Within harmonic transition-state theory on optB88-vdW//rev-vdW-DF2, the splitting of adsorbed cyclo[CH(SiI3)CHCHCHCH] into surface-bound cyclopentadienyl and SiI3 on the silicon-terminated (210) face of TiSi (lattice constants b < c < a) (remark: the same calculation in rev-vdW-DF2 missed its lab check on barriers; an adsorbate has partly split; close to its periodic image, so may depend on the cell's size; a lower minimum than the products' lies just after the saddle) is found to have a log10(k_rev/s⁻¹) at 300 °C, per site at unit coverages of -3.9.
the reaction CuCl* → Cu* + Cl* on Al-terminated θ-CuAl2(001) precovered with 6.8 CH3 per nm² (1.46 nm² cell) was studied in harmonic transition-state theory on optB88-vdW//rev-vdW-DF2 (remark: the same calculation in rev-vdW-DF2 missed its lab check on clean surfaces' barriers; the surface itself rearranges; the layer rearranges into a higher form than its reference, and a lower one may exist; an adsorbed atom has sunk below the surface; the saddle has no imaginary mode on a rigid slab), where its log10(k_rev/s⁻¹) at 300 °C, per site at unit coverages equals 4.4.
Within harmonic transition-state theory on RPBE//rev-vdW-DF2, NH_ads → H_ads + N_ads on tetragonal-phase MoSi2(112), Si-terminated (remark: the surface itself rearranges) is found to have a log10(k_rev/s⁻¹) at 300 °C, per site at unit coverages of 1.7.
Al(CH3)3* + IrF6* -> Al(CH3)3F* + IrF5* on Al/Ir-terminated IrAl (110) was studied in harmonic transition-state theory on r2SCAN+rVV10//rev-vdW-DF2 (remark: the same calculation in rev-vdW-DF2 missed its lab check on barriers; the barrier may be far too high, as the path may not begin at the reactant's lowest pose; only an estimate, as no saddle converged), where its log10(k_rev/s⁻¹) at 300 °C, per site at unit coverages equals -15.7.
the reaction CNH2* → NH2* + C* on Si-terminated HfSi(210) (axes b < c < a) was studied in harmonic transition-state theory on r2SCAN+rVV10//rev-vdW-DF2 (remark: the same calculation in rev-vdW-DF2 missed its lab check on barriers; the surface itself rearranges; a lower minimum than the products' lies just after the saddle), where its log10(k_rev/s⁻¹) at 300 °C, per site at unit coverages equals 3.6.
Within harmonic transition-state theory on rev-vdW-DF2, Si2H6(a) → 2 SiH3(a) over the Co/Si-terminated CoSi2(110) facet (remark: this method missed its lab check on barriers; it probably has a faster way to split; no saddle was found on the path; a reactant or product has no intact minimum) is found to have a log10(k_rev/s⁻¹) at 300 °C, per site at unit coverages of -0.4.
dissociation of adsorbed SiClI2 into SiClI* and I* on Si-terminated TaSi2(10-12) was studied in harmonic transition-state theory on RPBE//rev-vdW-DF2 (remark: the surface itself rearranges), where its log10(k_rev/s⁻¹) at 300 °C, per site at unit coverages equals 10.2.
the splitting of surface-bound Ta(HBr)(NH2)Br2 into surface-bound Ta(NH2)Br2 and HBr on the nitrogen-terminated (10-11) face of the epsilon phase of TaN was studied in harmonic transition-state theory on RPBE//rev-vdW-DF2 (remark: only an estimate, as no saddle converged), where its log10(k_rev/s⁻¹) at 300 °C, per site at unit coverages equals 7.8.
the elementary step MoO2(NH3)Br2* → MoO2Br2* + NH3* on the Mo/N termination of β-Mo2N(001) was studied in harmonic transition-state theory on rev-vdW-DF2 (remark: this method missed its lab check on barriers; the program warned about an electronic state; a lower minimum than the products' lies just after the saddle), where its log10(k_rev/s⁻¹) at 300 °C, per site at unit coverages equals 4.6.
Within harmonic transition-state theory on RPBE//rev-vdW-DF2, the reaction Al(C2H5)3* → Al(C2H5)2* + C2H5* on Al-terminated Al3Ti(110) (remark: it probably has a faster way to split; no saddle, as the path falls straight to the products; a reactant or product has no intact minimum; further bonds break past the saddle) is found to have a log10(k_rev/s⁻¹) at 300 °C, per site at unit coverages of 7.5.
formation of cyclo[C(CH2CH3)CH2CH2CH2CHCH]* and H* from cyclo[C(CH2CH3)CH2CH2CH2CH2CH]* on the Ru(0001) facet was studied in harmonic transition-state theory on RPBE//rev-vdW-DF2, where its log10(k_rev/s⁻¹) at 300 °C, per site at unit coverages equals 8.2 and its log10 of the reaction probability per gas-surface collision at 300 °C equals -9.7.
the reaction Mo((CH3)3CN)(N(CH3)2)* → Mo(N(CH3)2)* + (CH3)3CN* on Si-terminated Mo5Si3(110) was studied in harmonic transition-state theory on r2SCAN+rVV10//rev-vdW-DF2 (remark: the same calculation in rev-vdW-DF2 missed its lab check on barriers; no saddle was found on the path), where its log10(k_rev/s⁻¹) at 300 °C, per site at unit coverages equals 8.8.
Within harmonic transition-state theory on RPBE//rev-vdW-DF2, the elementary step MoI3* + * → MoI2* + I* on Mo(321) is found to have a log10(k_rev/s⁻¹) at 300 °C, per site at unit coverages of 9.7.
the reaction Ti(N(CH3)2)2Cl2* + SiH3* → Ti(N(CH3)2)2Cl* + SiH3Cl* on Si-terminated C54-TiSi2(111) was studied in harmonic transition-state theory on RPBE//rev-vdW-DF2 (remark: a pose with a barely broken bond is lower), where its log10(k_rev/s⁻¹) at 300 °C, per site at unit coverages equals 3.1.
the reaction SiH3Cl* → SiH3* + Cl* on Si-terminated NiSi2(111) precovered with 3.3 (EtCp) per nm² (1.54 nm² cell) was studied in harmonic transition-state theory on r2SCAN+rVV10//rev-vdW-DF2 (remark: the same calculation in rev-vdW-DF2 missed its lab check on clean surfaces' barriers; the layer rearranges into a lower form than its reference; the layer has a lower arrangement that the search missed; the barrier may be too high, as the path starts above the reactants' lowest state; the surface itself rearranges; the search may have missed a lower arrangement of the layer), where its log10(k_rev/s⁻¹) at 300 °C, per site at unit coverages equals -3.0.
Within harmonic transition-state theory on rev-vdW-DF2, O-precovered Rh(211) (16.9 × 10¹⁴ O cm⁻²): O2* → 2 O* (1.07 nm² of surface per periodic cell) (remark: this method missed its lab check on clean surfaces' barriers; the surface itself rearranges; an adsorbed state may be short-lived; the layer has a lower arrangement that the search missed; may include a further rebuilding of the surface; the layer is metastable; the products may have a lower form, or attract) is found to have a log10(k_rev/s⁻¹) at 300 °C, per site at unit coverages of 6.8.